Simulation summary

According to PBEsol, Cr$_2$GaN (#160) (spins ferromagnetic) has a formation energy of -0.41 eV atom⁻¹. According to HSE06, HfPtAu$_7$ (#44) has a density of states within about 0.2 eV of the Fermi energy of 0.325 states/eV per atom. According to WC, Cs$_2$PdHg$_2$Cl$_8$ (#12) has a formation energy of -1.39 eV atom⁻¹. At the EAM (force field) level, Ti$_5$Ta (#189) (remark: without LO-TO splitting) shows a highest-frequency Γ mode without LO–TO splitting of 278 cm-1. At the rSCAN level, FePtSe (#164) (remark: doubtful: it includes the strain energy of another functional's geometry) shows a formation energy of -0.08 eV atom⁻¹. According to SevenNet-0 (machine-learned potential), IrPd8 (I4/mmm) has a G$_{VRH}$ of 47.19 GPa, a Young's modulus (Voigt–Reuss–Hill average) of 129.7 GPa, a stiffness matrix element C11 of 253.1 GPa, a stiffness matrix element C12 of 100.7 GPa, a stiffness matrix element C13 of 156.5 GPa and a stiffness matrix element C33 of 206.5 GPa. According to LDA, PtCo5Al6 (Cmmm) (remark: doubtful: it includes the strain energy of another functional's geometry) has a formation energy of -0.70 eV atom⁻¹. According to r²SCAN, HfZrAsP (#187) has an atomic volume of 19.1 Å³/atom. According to LDA, MoPt$_3$ (#221) (+1.5% biaxial strain in the (001) plane, other dimensions held) has a density of states within about 0.2 eV of the Fermi energy of 1.606 states/eV per atom and a largest atomic spin magnetic moment of 0.000 μB. At the CHGNet 0.3.0 (machine-learned potential) level, Mg$_2$Cu (#225) (on the lattice of Mg2Ni) (remark: without LO-TO splitting) shows a highest-frequency Γ mode without LO–TO splitting of 218 cm-1. According to MACE-MPA-0 (machine-learned potential), Mo4CrAlN2 (P-6m2) (remark: doubtful: it relaxed to a cell whose proportions differ from the given one's by over 8%) has a formation energy of -0.05 eV atom⁻¹. At the PBEsol+DMFT level, MnCo4Al2Cd (Pmmm) (on the lattice of MnCo4Al2In) shows a theoretical energy gap of 0.00 eV.